orthorhombic dithorium oxide phosphate [Cmce, #64] / r2SCAN / static dielectric constant: 9
tetragonal gallium antimonate [I4<sub>1</sub>md, #109], at T = 600 K / r2SCAN / cubic anharmonic force as a percentage of the harmonic force at classical thermal displacements: 17 / 4ph percentage of the scattering rate of heat-carrying modes: 6 / coherences' conductivity κ<sub>C</sub> as a percentage of total lattice thermal conductivity: 6
LaBi [Fm-3m], electrons / HSE06+SOC / S at carrier concentration 1e+18 cm⁻³ and T = 600 K: -18 uV/K / S at carrier concentration 1e+19 cm⁻³ and T = 600 K: -18 uV/K / S at carrier concentration 1e+20 cm⁻³ and T = 600 K: -20 uV/K / S at carrier concentration 1e+21 cm⁻³ and T = 600 K: -23 uV/K
cubic Ag<sub>3</sub>Sn<sub>2</sub>Ge<sub>3</sub>P<sub>6</sub> [I-43m, #217] / r2SCAN / E<sub>hull</sub>: 0.0 meV per atom / atomisation energy per atom: 3.43 eV per atom / crystallographic density D<sub>x</sub>: 5.47 g/cm³ / DFT+SOC formation energy: -0.069 eV per atom
triclinic ZnAl<sub>2</sub>TeSe<sub>3</sub> [P1, #1] / r²SCAN+rVV10 and r²SCAN / Froehlich coupling parameter of the electron polaron: 0.490 / polaronic binding energy of a conduction electron: 17 meV / electron polaron effective mass: 0.27 m₀ / effective longitudinal optical phonon frequency: 35 meV
monoclinic TiRhCa₂O₆ [P2₁/c] / r2SCAN / arithmetic mean of the phonon frequencies: 334 cm⁻¹ / Debye temperature θ<sub>D</sub> from the average phonon frequency: 641 K / max. phononic bandgap width: 162 cm⁻¹ / zero-point vibrational energy: 62.2 meV per atom / mass-specific isochoric heat capacity at 298 K: 0.605 J g⁻¹ K⁻¹
Ag2FeInO4 [P-3m1] / r²SCAN+U / root-mean-square displacement of Ag along one axis at 298 K: 0.109 Å / root-mean-square displacement of Fe along one axis at 298 K: 0.079 Å / root-mean-square displacement of In along one axis at 298 K: 0.073 Å / root-mean-square displacement of O along one axis at 298 K: 0.082 Å
tetragonal ZnIn<sub>2</sub>SnSb<sub>4</sub> [I-42m, #121], at T = 300 K / r²SCAN+rVV10 / lattice thermal conductivity κ<sub>L</sub> in the a direction: 11 W/(m K) / b-axis lattice thermal conductivity: 11 W/(m K) / κ<sub>L</sub>,c: 11 W/(m K)